formula	system	theory	remark	result
Sc,Ta-codoped polar orthorhombic Hf0.5Zr0.5O2 (Pca2₁) with 3.12% Sc and 3.12% Ta on the cation sites	zero external stress, one Hf15Zr15ScTaO64 SQS supercell, one domain, index 1 for the long axis and 3 for the polar axis, pointing along P relative to fluorite	DFT (r2SCAN)	not checked against measurements	piezoelectric constant e33 -1.38 C/m²; piezoelectric constant e31 -2.01 C/m²; piezoelectric constant e32 -1.68 C/m²; piezoelectric constant e15 -0.33 C/m²; piezoelectric constant e24 0.67 C/m²
vacancy-compensated Sr-doped Pca2₁ ZrO2, Sr on 3.12% of cation sites and vacancies on 1.56% of O sites	(001)-oriented film, ε = +1% (biaxial), one Zr31SrO63 special quasirandom structure, monodomain, x1 along the long cell axis, x3 along P referenced to fluorite	r2SCAN+rVV10	not checked against measurements	piezoelectric constant e33 -1.88 C/m²; piezoelectric constant e31 -2.08 C/m²; piezoelectric constant e32 -2.06 C/m²; piezoelectric constant e15 -0.38 C/m²; piezoelectric constant e24 0.58 C/m²
polar orthorhombic (Pca21) HfO2 with In on 12.5% of the cation sites and compensating vacancies on 3.12% of the O sites	stress-free, one quasi-random Hf28In4O62 cell, single domain, axis 1 the long one and 3 along the polarization as counted from fluorite	DFT (LDA)	not checked against measurements	piezoelectric constant e33 -1.22 C/m²; piezoelectric constant e31 -1.07 C/m²; piezoelectric constant e32 -1.06 C/m²; piezoelectric constant e15 -0.06 C/m²; piezoelectric constant e24 0.63 C/m²
polar orthorhombic (Pca21) ZrO2 with Y on 12.5% of the cation sites and F on 6.25% of the anion sites	stress-free, one quasi-random Zr28Y4O60F4 cell, single domain, axis 1 the long one and 3 along the polarization as counted from fluorite	DFT (LDA)	not checked against measurements	piezoelectric constant e33 -1.47 C/m²; piezoelectric constant e31 -0.87 C/m²; piezoelectric constant e32 -1.34 C/m²; piezoelectric constant e15 -0.10 C/m²; piezoelectric constant e24 0.71 C/m²
wurtzite GaN alloyed with Zn and Sn at 8.33% and 8.33% of the cation sites, respectively	zero pressure, one Ga40Zn4Sn4N48 SQS, single-domain state	DFT (r2SCAN)	not checked against measurements	piezoelectric constant e33 0.85 C/m²; piezoelectric constant e31 -0.45 C/m²; piezoelectric constant e15 -0.30 C/m²; piezoelectric constant e31,f of a clamped film -0.67 C/m²
wurtzite AlN alloyed with Be and Ti at 12.5% and 12.5% of the cation sites, respectively	zero pressure, one Al36Be6Ti6N48 SQS, single-domain state	DFT (PBEsol)	not checked against measurements	piezoelectric constant e33 2.33 C/m²; piezoelectric constant e31 -0.63 C/m²; piezoelectric constant e15 -0.22 C/m²; piezoelectric constant e31,f of a clamped film -1.74 C/m²
wurtzite GaN containing 8.33 at.% lanthanum relative to total cations	(0001) film, -1% epitaxial strain, one Ga44La4N48 SQS supercell, single-domain state	DFT (PBEsol)	not checked against measurements	piezoelectric constant e33 0.79 C/m²; piezoelectric constant e31 -0.57 C/m²; piezoelectric constant e15 -0.42 C/m²; piezoelectric constant e31,f of a clamped film -0.83 C/m²
polar orthorhombic (Pca21) HfO2 with Ca on 3.12% of the cation sites and compensating vacancies on 1.56% of the O sites	(111) film at -2% biaxial strain, one quasi-random Hf31CaO63 cell, single domain, axis 1 the long one and 3 along the polarization as counted from fluorite	DFT (LDA)	not checked against measurements	piezoelectric constant e33 -1.82 C/m²; piezoelectric constant e31 -0.83 C/m²; piezoelectric constant e32 -1.50 C/m²; piezoelectric constant e15 -0.05 C/m²; piezoelectric constant e24 0.69 C/m²
wurtzite AlN alloyed with Sr and Hf at 8.33% and 8.33% of the cation sites, respectively	zero pressure, one Al40Sr4Hf4N48 SQS, single-domain state	r2SCAN+rVV10	not checked against measurements	piezoelectric constant e33 1.48 C/m²; piezoelectric constant e31 -0.58 C/m²; piezoelectric constant e15 -0.38 C/m²; piezoelectric constant e31,f of a clamped film -1.14 C/m²
wurtzite AlN with Ca on 8.33% of the cation sites and Ge on 8.33% of the cation sites	stress-free, one quasi-random Al40Ca4Ge4N48 cell, single domain	DFT (LDA)	not checked against measurements	piezoelectric constant e33 1.57 C/m²; piezoelectric constant e31 -0.60 C/m²; piezoelectric constant e15 -0.42 C/m²; piezoelectric constant e31,f of a clamped film -1.16 C/m²
Y,Nb-codoped polar orthorhombic ZrO2 (Pca2₁) with 3.12% Y and 3.12% Nb on the cation sites	zero external stress, one Zr30YNbO64 SQS supercell, one domain, index 1 for the long axis and 3 for the polar axis, pointing along P relative to fluorite	DFT (r2SCAN)	not checked against measurements	piezoelectric constant e33 -1.54 C/m²; piezoelectric constant e31 -2.14 C/m²; piezoelectric constant e32 -1.96 C/m²; piezoelectric constant e15 -0.33 C/m²; piezoelectric constant e24 0.77 C/m²
vacancy-compensated Cr-doped Pca2₁ HfO2, Cr on 12.5% of cation sites and vacancies on 3.12% of O sites	zero external stress, one Hf28Cr4O62 SQS supercell, one domain, index 1 for the long axis and 3 for the polar axis, pointing along P relative to fluorite	DFT (r2SCAN)	not checked against measurements	piezoelectric constant e33 -1.05 C/m²; piezoelectric constant e31 -1.34 C/m²; piezoelectric constant e32 -1.15 C/m²; piezoelectric constant e15 -0.22 C/m²; piezoelectric constant e24 0.48 C/m²
vacancy-compensated Zn-doped Pca2₁ Hf0.5Zr0.5O2, Zn on 6.25% of cation sites and vacancies on 3.12% of O sites	zero external stress, one Hf15Zr15Zn2O62 SQS supercell, one domain, index 1 for the long axis and 3 for the polar axis, pointing along P relative to fluorite	DFT (LDA)	not checked against measurements	piezoelectric constant e33 -1.00 C/m²; piezoelectric constant e31 -0.41 C/m²; piezoelectric constant e32 -1.16 C/m²; piezoelectric constant e15 0.11 C/m²; piezoelectric constant e24 0.84 C/m²
yttrium-doped wurtzite Zn0.67Mg0.33O (4.17% of the cation sites) with 2.08% compensating cation vacancies	zero pressure, one Zn29Mg16Y2O48 SQS, single-domain state	hybrid DFT (HSE06)	not checked against measurements	piezoelectric constant e33 1.54 C/m²; piezoelectric constant e31 -0.50 C/m²; piezoelectric constant e15 -0.36 C/m²; piezoelectric constant e31,f of a clamped film -1.37 C/m²
vacancy-compensated Eu-doped Pca2₁ HfO2, Eu on 6.25% of cation sites and vacancies on 1.56% of O sites	zero external stress, one Hf30Eu2O63 SQS supercell, one domain, index 1 for the long axis and 3 for the polar axis, pointing along P relative to fluorite	hybrid DFT (HSE06)	not checked against measurements	piezoelectric constant e33 -1.30 C/m²; piezoelectric constant e31 -1.74 C/m²; piezoelectric constant e32 -1.41 C/m²; piezoelectric constant e15 -0.30 C/m²; piezoelectric constant e24 0.50 C/m²
w-Al0.75Sc0.25N with Ca at 18.8% of the metal sites and charge-balancing vacancies at 6.25% of the N sites	zero pressure, one Al27Sc12Ca9N45 SQS, single-domain state	hybrid DFT (HSE06)	not checked against measurements	piezoelectric constant e33 2.67 C/m²; piezoelectric constant e31 -0.43 C/m²; piezoelectric constant e15 -0.26 C/m²; piezoelectric constant e31,f of a clamped film -2.29 C/m²
polar orthorhombic (Pca21) ZrO2 with Ti on 6.25% of the cation sites	(111) film at -2% biaxial strain, one quasi-random Zr30Ti2O64 cell, single domain, axis 1 the long one and 3 along the polarization as counted from fluorite	DFT (PBEsol)	not checked against measurements	piezoelectric constant e33 -2.12 C/m²; piezoelectric constant e31 -1.47 C/m²; piezoelectric constant e32 -2.14 C/m²; piezoelectric constant e15 -0.26 C/m²; piezoelectric constant e24 0.86 C/m²
vacancy-compensated Gd-doped Pca2₁ Hf0.5Zr0.5O2, Gd on 6.25% of cation sites and vacancies on 1.56% of O sites	(001)-oriented film, ε = +3% (biaxial), one Hf15Zr15Gd2O63 special quasirandom structure, monodomain, x1 along the long cell axis, x3 along P referenced to fluorite	DFT (PBEsol)	not checked against measurements	piezoelectric constant e33 -2.42 C/m²; piezoelectric constant e31 -3.87 C/m²; piezoelectric constant e32 -2.36 C/m²; piezoelectric constant e15 -0.76 C/m²; piezoelectric constant e24 0.31 C/m²
wurtzite Ga0.75Sc0.25N containing 16.7 at.% boron relative to total cations	zero pressure, one Ga28Sc12B8N48 SQS, single-domain state	hybrid DFT (HSE06)	not checked against measurements	piezoelectric constant e33 1.52 C/m²; piezoelectric constant e31 -0.58 C/m²; piezoelectric constant e15 -0.20 C/m²; piezoelectric constant e31,f of a clamped film -1.27 C/m²
wurtzite AlN alloyed with In and La at 8.33% and 8.33% of the cation sites, respectively	zero pressure, one Al40In4La4N48 SQS, single-domain state	hybrid DFT (HSE06)	not checked against measurements	piezoelectric constant e33 1.44 C/m²; piezoelectric constant e31 -0.58 C/m²; piezoelectric constant e15 -0.46 C/m²; piezoelectric constant e31,f of a clamped film -1.05 C/m²
vacancy-compensated Cr-doped Pca2₁ Hf0.5Zr0.5O2, Cr on 12.5% of cation sites and vacancies on 3.12% of O sites	zero external stress, one Hf14Zr14Cr4O62 SQS supercell, one domain, index 1 for the long axis and 3 for the polar axis, pointing along P relative to fluorite	hybrid DFT (HSE06)	not checked against measurements	piezoelectric constant e33 -2.07 C/m²; piezoelectric constant e31 -1.78 C/m²; piezoelectric constant e32 -1.45 C/m²; piezoelectric constant e15 -0.27 C/m²; piezoelectric constant e24 0.38 C/m²
wurtzite AlN alloyed with Ca and Hf at 16.7% and 16.7% of the cation sites, respectively	(0001) film, +2% epitaxial strain, one Al32Ca8Hf8N48 SQS supercell, single-domain state	DFT (r2SCAN)	not checked against measurements	piezoelectric constant e33 2.11 C/m²; piezoelectric constant e31 -0.53 C/m²; piezoelectric constant e15 -0.16 C/m²; piezoelectric constant e31,f of a clamped film -1.72 C/m²
polar orthorhombic (Pca21) ZrO2 with Al on 12.5% of the cation sites and F on 6.25% of the anion sites	zero external stress, one Zr28Al4O60F4 SQS supercell, one domain, index 1 for the long axis and 3 for the polar axis, pointing along P relative to fluorite	DFT (LDA)	not checked against measurements; the polar phase is strongly distorted; a more distorted form of the stress-free polar phase is lower	piezoelectric constant e33 -2.79 C/m²; piezoelectric constant e31 -3.40 C/m²; piezoelectric constant e32 -2.98 C/m²; piezoelectric constant e15 -0.34 C/m²; piezoelectric constant e24 0.72 C/m²
vacancy-compensated Mg-doped Pca2₁ HfO2, Mg on 6.25% of cation sites and vacancies on 3.12% of O sites	(001)-oriented film, ε = +2% (biaxial), one Hf30Mg2O62 special quasirandom structure, monodomain, x1 along the long cell axis, x3 along P referenced to fluorite	DFT (LDA)	not checked against measurements	piezoelectric constant e33 -1.43 C/m²; piezoelectric constant e31 -1.49 C/m²; piezoelectric constant e32 -1.20 C/m²; piezoelectric constant e15 -0.20 C/m²; piezoelectric constant e24 0.54 C/m²
w-GaN with Ca at 6.25% of the metal sites and charge-balancing vacancies at 2.08% of the N sites	zero pressure, one Ga45Ca3N47 SQS, single-domain state	DFT (PBEsol)	not checked against measurements	piezoelectric constant e33 1.03 C/m²; piezoelectric constant e31 -0.40 C/m²; piezoelectric constant e15 -0.30 C/m²; piezoelectric constant e31,f of a clamped film -0.69 C/m²
wurtzite AlN with Ca on 8.33% of the cation sites and Zr on 8.33% of the cation sites	(0001) film at -1% biaxial strain, one quasi-random Al40Ca4Zr4N48 cell, single domain	DFT (r2SCAN)	not checked against measurements	piezoelectric constant e33 1.45 C/m²; piezoelectric constant e31 -0.68 C/m²; piezoelectric constant e15 -0.42 C/m²; piezoelectric constant e31,f of a clamped film -1.22 C/m²
Y,Nb-codoped polar orthorhombic ZrO2 (Pca2₁) with 6.25% Y and 6.25% Nb on the cation sites	(001)-oriented film, ε = 0% (biaxial), one Zr28Y2Nb2O64 special quasirandom structure, monodomain, x1 along the long cell axis, x3 along P referenced to fluorite	DFT (r2SCAN)	not checked against measurements	piezoelectric constant e33 -1.59 C/m²; piezoelectric constant e31 -2.21 C/m²; piezoelectric constant e32 -2.00 C/m²; piezoelectric constant e15 -0.33 C/m²; piezoelectric constant e24 0.80 C/m²
Sc,Ta-codoped polar orthorhombic Hf0.5Zr0.5O2 (Pca2₁) with 12.5% Sc and 12.5% Ta on the cation sites	zero external stress, one Hf12Zr12Sc4Ta4O64 SQS supercell, one domain, index 1 for the long axis and 3 for the polar axis, pointing along P relative to fluorite	DFT (r2SCAN)	not checked against measurements	piezoelectric constant e33 -1.43 C/m²; piezoelectric constant e31 -2.35 C/m²; piezoelectric constant e32 -1.76 C/m²; piezoelectric constant e15 -0.41 C/m²; piezoelectric constant e24 0.64 C/m²
wurtzite AlN with In on 12.5% of the cation sites and Gd on 12.5% of the cation sites	stress-free, one quasi-random Al36In6Gd6N48 cell, single domain	DFT (LDA)	not checked against measurements	piezoelectric constant e33 1.69 C/m²; piezoelectric constant e31 -0.70 C/m²; piezoelectric constant e15 -0.45 C/m²; piezoelectric constant e31,f of a clamped film -1.39 C/m²
wurtzite GaN containing 8.33 at.% scandium relative to total cations	(0001) film, 0% epitaxial strain, one Ga44Sc4N48 SQS supercell, single-domain state	DFT (r2SCAN)	not checked against measurements	piezoelectric constant e33 0.92 C/m²; piezoelectric constant e31 -0.44 C/m²; piezoelectric constant e15 -0.27 C/m²; piezoelectric constant e31,f of a clamped film -0.71 C/m²
wurtzite AlN with Zn on 12.5% of the cation sites and Zr on 12.5% of the cation sites	stress-free, one quasi-random Al36Zn6Zr6N48 cell, single domain	r2SCAN+rVV10	not checked against measurements	piezoelectric constant e33 2.17 C/m²; piezoelectric constant e31 -0.76 C/m²; piezoelectric constant e15 -0.30 C/m²; piezoelectric constant e31,f of a clamped film -1.71 C/m²
vacancy-compensated Sc-doped Pca2₁ ZrO2, Sc on 6.25% of cation sites and vacancies on 1.56% of O sites	(001)-oriented film, ε = +1% (biaxial), one Zr30Sc2O63 special quasirandom structure, monodomain, x1 along the long cell axis, x3 along P referenced to fluorite	DFT (PBEsol)	not checked against measurements	piezoelectric constant e33 -1.67 C/m²; piezoelectric constant e31 -1.85 C/m²; piezoelectric constant e32 -1.72 C/m²; piezoelectric constant e15 -0.34 C/m²; piezoelectric constant e24 0.68 C/m²